Computed values

Q: What does MACE-MPA-0 (machine-learned potential) give for Sn3ZnTi12 (Im-3m)?
A: The ΔH_f is -0.24 eV/atom.

Q: What does PET-OMat-S (machine-learned potential) give for Al5Sc4Mg (P4/mmm)?
A: The ΔH_f is -0.35 eV/atom.

Q: What does SevenNet-0 (machine-learned potential) give for InAlB6N6P2 (C2) (remark: doubtful: it includes the strain energy of another functional's geometry)?
A: The ΔH_f is -0.49 eV/atom.

Task: estimate the r2SCAN+D3(BJ) result for WTaS4 (Pmma).
Answer: ΔH_f -1.13 eV/atom

Q: What does PET-OMat-S (machine-learned potential) give for Cu4Pt2Co (Immm)?
A: The ΔH_f is -0.03 eV/atom.

Q: What does GGA-PBEsol give for ZrHfSi2O8 (I-4)?
A: The ΔH_f is -3.24 eV/atom.

Task: estimate the PET-MAD-S 1.6 (machine-learned potential) result for Y8P4Te3Se (Imm2).
Answer: ΔH_f -1.86 eV/atom

Q: What does PET-OMat-S (machine-learned potential) give for MoNi2Si3 (Pmc21)?
A: The ΔH_f is -0.45 eV/atom.